Simulation summary

crystal & system & functional & remark & l = 0 component of the spin population in the atom's PAW augmentation sphere [electrons] & atomic p spin population (PAW sphere) [electrons] & d-orbital spin population in the atom's PAW sphere [electrons] \\
\hline
low-density non-crystalline InGaZnO$_{4}$ (mass density 4.75 g/cm³) & Zn atom (neighbours O at 1.96, 1.97, 2.02 and 2.11 Å; nearest metal Zn at 2.99 Å; 4.05 Å from the defect) at an O vacancy (charge +1; the missing O was bonded to 1 In, 1 Ga and 1 Zn; nearest metals In at 1.8 Å, Zn at 2.0 Å, Ga at 2.8 Å, In at 3.6 Å and Zn at 4.0 Å) & HSE06 on r²SCAN geometries & a learned potential made the glass; this form is never the stable one in HSE06 & -0.001 & -0.001 & 0.000 \\